Computed values

We ran HISS on a (001)-oriented surface of orthorhombic Pd3CuZn (space group No. 63) (8.1 Å slab) and found that its work function is 4.8 eV. We ran RS-DDH on orthorhombic Ta2NbVO10 (space group No. 38) and found that its computed largest Eg near the Fermi energy is 4.149 eV and its computed energy of the lowest unoccupied state relative to the highest occupied state is 4.149 eV. When tetragonal ordered CuIn2.5Ga0.5P2S2 (space group No. 121) is calculated with r2SCAN meta-GGA, the formation enthalpy is -0.5 eV per atom. We ran r2SCAN meta-GGA on a neutral Li interstitial in LaBrI2 (space group P21/m) (32-atom cell) (remark: doubtful: the moment doesn't fit the electron count, so bands are partly filled on this k-mesh) and found that its net μ_spin per cell is 0.780 μB and its largest local magnetic moment (spin contribution) is 0.111 μB. We ran HSE06 hybrid DFT on Ca substituting for In in D019 Ti3In (space group P63/mmc) (1 in 6) (remark: doubtful: it includes the strain energy of another functional's geometry) and found that its substitution energy is 3.5 eV. When the neutral K vacancy in triclinic KSO4 (space group No. 2) (24-atom supercell, referenced to the pure elements) is calculated with r2SCAN+D3(BJ), the energy of formation is 6.2 eV. We ran r2SCAN meta-GGA on the (10-11) surface of Ti2Pd2Sn (space group R-3m) (3.7 Å film) and found that its density of states N(E) averaged over approximately EF ± 0.2 eV is 0.886 states/eV per atom, its spin polarization around the Fermi energy is 44.47 % and its largest local magnetic moment (spin contribution) is 0.737 μB. When a (110)-oriented surface of orthorhombic Ni3Sn2Sb (space group No. 63) (17.7 Å slab) is calculated with HSEsol, the work function is 4.7 eV. When the (001) surface of HfTiS4 (space group P21) (12.2 Å film) is calculated with DFT (PBEsol), the E_vac − E_CBM is 4.7 eV. When neutral antisite Te on the Zn sublattice in monoclinic K2ZnTe2 (space group No. 15) (30-atom supercell, referenced to the pure elements) is calculated with r2SCAN+D4+SOC (remark: doubtful: it includes the strain energy of another functional's geometry), the energy of formation is 2.2 eV. We ran r2SCAN meta-GGA on a Fe atom occupying a Co lattice site in tetragonal Co4PdSe8 (space group No. 119) (site fraction 1/8) and found that its substitution energy is 0.2 eV. We ran HSEsol on Y3PtIn5 (space group P-62m) and found that its density of states N(E) averaged over approximately EF ± 0.2 eV is 0.231 states/eV per atom. We ran optB86b-vdW on a neutral Pd vacancy in CaMg11Pd (space group C2/m) (52-atom cell, from the pure elements) (remark: doubtful: it includes the strain energy of another functional's geometry) and found that its energy of formation is 2.3 eV. When La2PdRh (space group Pm) is calculated with MACE-MPA-0 (machine-learned potential), the average volume per atom is 25 Å³ per atom. We ran r2SCAN meta-GGA on the (11-20) surface of V2PdAgS4 (space group P-3m1) (4.7 Å film) and found that its work function is 4.9 eV. We ran HSE06 hybrid DFT on a (101)-oriented surface of tetragonal EuOBr (space group No. 129) (10.6 Å slab) and found that its largest local magnetic moment (spin contribution) is 5.973 μB. When orthorhombic V3Mo2Sn (space group No. 65) is calculated with r2SCAN meta-GGA, the average volume per atom is 15 Å³ per atom. We ran HISS on a film, in (111) orientation, of Rb2ZrBr6 (roughly 12 angstroms thick, using the ordered phase's crystallographic axes) and found that its computed smallest direct gap is 4.482 eV. We ran DFT (PBEsol) on Si substituting for C in YRhBC (space group P4/nmm) (1 in 8) and found that its density of states N(E) averaged over approximately EF ± 0.4 eV is 0.338 states/eV per atom. We ran DFT (PBEsol) on orthorhombic MoIr2Co (space group No. 63) and found that its density of states N(E) averaged over approximately EF ± 0.4 eV is 0.831 states/eV per atom. When CaCu2Al (space group P63/mmc) is calculated with DFT (PBEsol) (remark: doubtful), the density of states N(E) averaged over approximately EF ± 0.4 eV is 0.464 states/eV per atom. We ran rigid-ion Morse (force field) on monoclinic CaMg3Ge8O20 (space group No. 6) and found that its average volume per atom is 11 Å³ per atom. When hexagonal Zr4InSiC2 (space group No. 187) is calculated with DFT (PBEsol), the single-crystal elastic constant C33 is 255.5 GPa, the single-crystal elastic constant C44 is 97.08 GPa, the ν (Hill average) is 0.231, the polycrystalline longitudinal elastic wave velocity vl is 6.397 km/s, the transverse acoustic velocity vT in polycrystalline form is 3.784 km/s and the elastic Debye temperature θD is 486.9 K. We ran MACE-MPA-0 (machine-learned potential) on a neutral Te-on-Hg antisite in KNaHgTe2 (space group I-4m2) (25-atom cell, from the pure elements) and found that its energy of formation is 0.6 eV.